TiRhAl2 in P-6m2; BEEF-vdW; V/N: 15.5 Å³ per atom